First-principles data

Compound  Symmetry  Case  Method  Remark  Result  experiment
FeSb2  Pnnm, #58  Pnn2 prior to structural relaxation  DFT-LDA  doubtful: it includes the strain energy of another functional's geometry  ΔE_f 0.0 eV per atom  formation enthalpy = -15.1 kJ/mol (298 K)
Ti7HfN4  Imm2, #44  -  PET-OMAD-S (machine-learned potential)  -  V/N 12 Å³ per atom  -